First-principles data

[DFT-HSE06] Hf₃GeO₈ (space group I-42m, no. 121), (001) facet, outermost layer 2 O, subsurface HfGe, from the bulk band edges: EA = 2.4 eV
[DFT-r2SCAN] YVO₈Se₂ (space group Aem2, no. 39), (110) facet, outermost layer O, subsurface O and O, from the bulk band edges: EA = 6.0 eV
[r²SCAN+rVV10] Cd2TeS (space group I-42d), (110) surface, ending in Cd over TeS, from the bulk band edges: EA = 4.6 eV
[DFT-HSE06] Hg₃MgSe₄ (space group I-42m, no. 121), (001) facet, outermost layer half a layer of Hg, subsurface 2 Se, from the bulk band edges: EA = 5.1 eV
[r²SCAN+rVV10] ErO₂H₂Cl (space group P2₁/m, no. 11), (10-1) facet, outermost layer O, subsurface H, from the bulk band edges (remark: 4f levels left out): EA = 1.5 eV
[DFT-r2SCAN] BaHf2O5 (space group C2/m), (001) surface, ending in half a plane of Ba over O, from the bulk band edges: EA = 0.1 eV
[DFT-HSE06] InAsO₄·H₂O (space group P-1, no. 2), (1-10) facet, outermost layer H (out of H2O), subsurface OH (out of H2O) and O, from the bulk band edges: EA = 4.4 eV
[r²SCAN+rVV10] defect chalcopyrite CdGa2Se4 (space group I-4), (112) surface, ending in Se over 0.5 Se (out of 2 Se) and Se, from the bulk band edges: EA = 4.8 eV